Simulation summary

polar orthorhombic HfO2 containing Si on 6.25% of the cation sites in a planar arrangement, adjacent cation planes normal to the b axis being filled in turn, no applied stress or strain, modeled with a Hf30Si2O64 cell; GGA-PBEsol (remark: not checked against measurements); cell parameter a: 5.250 angstrom; b-axis lattice constant: 4.993 angstrom; lattice parameter c: 5.025 angstrom
amorphous Si3N4 with 4.3 NH2 and 4.3 NH per nm², reaction N-H* + Ru(EtCp)2 → N-Ru(EtCp)* + EtCpH (Ru(EtCp)2 = bis(ethylcyclopentadienyl)ruthenium) at a full inhibitor layer of trichloro(propyl)silane (bound by Si(nPr)Cl3 + H* → SiC3H7Cl2* + HCl; 2.6 per nm²), 1.16 nm² cell; HSE06-D3(BJ)//r2SCAN+rVV10 (remark: not checked against measurements; its edge-sharing tetrahedra may be unusually reactive; one patch of a glass that a learned potential made; the slab has a lower form); reaction energy before product desorption, relative to the separated reactants: 2.29 eV; net reaction energy with reactants and products at infinite separation: 2.23 eV
amorphous oxide with a metal composition of In:Ga:Zn = 1:3:6, O atom (neighbours Ga at 1.85 Å (which has 3 O), Ga at 1.85 Å (4 O), Zn at 2.05 Å (4 O); 2.96 Å from the defect) at an O vacancy (charge +1; the missing O was bonded to 2 Ga and 2 Zn; nearest metals Ga at 1.8 Å, Zn at 1.9 Å, Ga at 2.4 Å, Zn at 2.4 Å and Ga at 3.5 Å); LAK on r2SCAN geometries (remark: a learned potential made the glass; this form is never the stable one in HSE06); l = 0 component of the spin population in the atom's PAW augmentation sphere: 0.006 electrons; atomic p spin population (PAW sphere): 0.061 electrons
tetragonal (P42/nmc) Hf0.5Zr0.5O2 with Y on 3.12% of the cation sites, Gd on 3.12% of the cation sites and compensating vacancies on 1.56% of the O sites, stress-free, one quasi-random Hf15Zr15YGdO63 cell; HSE06 on r2SCAN+rVV10 geometries (remark: not checked against measurements; 4f levels left out); theoretical bandgap (counting any defect levels): 5.8 eV
amorphous InGaZnO4 of low density (5.24 g/cm³), O atom (bonded to 1 In, 2 Ga and 1 Zn; to 1 In, 1 Ga and 1 Zn without the defect; 3.38 Å from the defect) at an O vacancy (charge 0; the missing O was bonded to 1 In, 2 Ga and 1 Zn; nearest metals Zn at 1.7 Å, Ga at 1.8 Å, Ga at 1.9 Å, In at 2.5 Å and Zn at 3.7 Å); r²SCAN (remark: not checked against measurements; a learned potential made the glass; with the core hole its sign may differ); O 1s binding energy shift without final-state effects, relative to the O average in the defect-free film: -0.20 eV; O 1s BE shift (initial state only, same atom, defective minus pristine): 0.48 eV
SiCl3F adsorbed on Si-terminated IrSi(011) (axes b < a < c); rev-vdW-DF2 (remark: this method missed its lab check on binding energies); ΔG_ads (harmonic approximation, 200 °C, 10 Pa): 0.79 eV; ΔG_ads (harmonic approximation, 300 °C, 10 Pa): 1.02 eV; ΔG_ads (harmonic approximation, 400 °C, 10 Pa): 1.26 eV
zinc-blende ZnS(110), with one H2S for each top Zn, a third of them split into SH and H, band of the rock of SH2 bonded to Zn (mixed with the bend of SH bonded to Zn; the lower in wavenumber of 2 such; 3 modes per cell), 1.2 nm² cell; GGA-PBEsol; intensity-weighted average harmonic wavenumber: 626 1/cm
freestanding ZrO2 membrane with (100) faces and 3 cation layers, derived from the polar oIII polymorph (Pca2_1), uncapped clean surfaces, c-axis polar; HSE06 on r2SCAN+rVV10 geometries (remark: not checked against measurements; the film left that phase as it relaxed, and what it became depends on the search); surface excess energy per unit area relative to the parent crystal, averaged over both sides: 1.287 J/m^2; relative energy ΔE referenced to monoclinic P21/c bulk: 751.8 meV per cation; absolute vacuum-level difference between the two surfaces: 0.01 eV